Computed values

YbCuAs (No. 194) by r²SCAN => formation energy per atom -0.96 eV/atom
Y2Ni2I (No. 194) by r2SCAN+rVV10 => formation energy per atom -0.72 eV/atom
YFeBr (No. 164), no spin by r2SCAN+rVV10 => formation energy per atom -0.86 eV/atom
BaPd3Al2 (No. 191) by r²SCAN => formation energy per atom -0.80 eV/atom